DFT results

| compound | case | method | remark | result |
|---|---|---|---|---|
| a-In–Ga–Zn–O with cation ratio In:Ga:Zn = 1:1:2 | In atom (with a share of the trapped electrons; neighbours O at 2.14, 2.27, 2.31 and 2.50 Å; nearest metal In at 2.93 Å; 2.01 Å from the defect) at an O vacancy (charge 0; the missing O was bonded to 2 In and 1 Ga; nearest metals In at 2.0 Å, In at 2.4 Å, Ga at 2.6 Å, Zn at 3.1 Å and In at 3.8 Å) | r2SCAN ΔSCF | not checked against measurements; a learned potential made the glass | In 3d XPS binding energy shift vs. the mean over In atoms in the defect-free film -0.43 eV |
| a-In–Ga–Zn–O with cation ratio In:Ga:Zn = 5:1:6 | In atom (neighbours O at 2.03, 2.13, 2.22 and 2.24 Å; H at 1.85 Å; nearest metal Ga at 2.85 Å; 1.85 Å from the defect) at an O vacancy holding one H (charge -1; as H on metal; the missing O was bonded to 1 In, 1 Ga and 2 Zn; nearest metals Zn at 2.0 Å, In at 2.1 Å, Zn at 2.3 Å, Ga at 2.4 Å and Zn at 2.9 Å) | LAK ΔSCF on r2SCAN geometries | not checked against measurements; a learned potential made the glass; it may ionize in a larger cell; metals trap two of the electrons, and in HSE06 such forms are almost never as stable as charge +1; without the cell's charged background, about 0.2 eV higher per unit of positive charge | In 3d XPS binding energy shift vs. the mean over In atoms in the defect-free film -0.22 eV |
| a-Al$_{2}$O$_{3}$ on a-InGaZnO$_{4}$ | In atom (bonded to 5 O at 2.02 to 2.32 Å; 2.5 Å into the amorphous InGaZnO4 from the interface) in a stack | r2SCAN ΔSCF on HSE06 geometries | atoms' shifts narrowly missed their lab check; one small model of the interface | E$_{B}$ − ⟨E$_{B}$⟩ for In 3d (average taken inside the amorphous InGaZnO$_{4}$) -0.50 eV |
| amorphous In-Ga-Zn oxide (In:Ga:Zn = 3:1:2) | In atom (with a share of the trapped electrons; neighbours O at 2.14, 2.18 and 2.28 Å; nearest metal Zn at 2.88 Å; 1.65 Å from the defect) at an O vacancy (charge 0; the missing O was bonded to 1 In and 3 Zn; nearest metals In at 1.7 Å, Zn at 2.0 Å, Zn at 2.3 Å, Zn at 2.5 Å and Zn at 3.4 Å) | HSE06 ΔSCF on r2SCAN geometries | not checked against measurements; a learned potential made the glass; it may ionize in a larger cell | In 3d XPS binding energy shift vs. the mean over In atoms in the defect-free film -0.71 eV |
| amorphous InGaZnO$_{4}$ with a low mass density of 4.75 g cm⁻³ | In atom (neighbours O at 2.08, 2.08, 2.12, 2.24, 2.28 and 2.39 Å; nearest metal Ga at 3.01 Å), no defects, quench #2 | LAK ΔSCF on r2SCAN geometries | not checked against measurements; a learned potential made the glass | In 3d XPS binding energy shift vs. the mean over In atoms in the defect-free film -0.51 eV |
| In$_{2}$O$_{3}$ (amorphous) | In atom (with a share of the trapped electrons; neighbours O at 2.09, 2.20 and 2.27 Å; nearest metal In at 3.09 Å; 1.62 Å from the defect) at an O vacancy (charge 0; the missing O was bonded to 4 In; nearest metals In at 1.6 Å, In at 2.1 Å, In at 2.1 Å and In at 2.7 Å) | r2SCAN ΔSCF | not checked against measurements; a learned potential made the glass; it may ionize in a larger cell | In 3d XPS binding energy shift vs. the mean over In atoms in the defect-free film -0.34 eV |
| zincblende indium phosphide | point defect C$_{\mathrm{P}}$, charge -1, atom: In with 1 C at 2.23 Å and 3 P at 2.61 Å, 2.2 Å from the defect | HSE06 ΔSCF on r2SCAN geometries | such values missed their lab check, which had only other elements; one k-point can split like atoms by about 0.3 eV | ΔBE(In 3d) vs. defect-free bulk -0.49 eV |
| a-In–Ga–Zn–O with cation ratio In:Ga:Zn = 4:1:1 | In atom (with a share of the trapped electrons; neighbours O at 2.07, 2.10, 2.30 and 2.43 Å; nearest metal Ga at 2.80 Å; 1.67 Å from the defect) at an O vacancy (charge 0; the missing O was bonded to 1 In, 1 Ga and 2 Zn; nearest metals Ga at 1.6 Å, In at 1.7 Å, Zn at 2.4 Å, Zn at 2.5 Å and Zn at 3.5 Å) | r2SCAN ΔSCF | not checked against measurements; a learned potential made the glass | In 3d XPS binding energy shift vs. the mean over In atoms in the defect-free film -0.27 eV |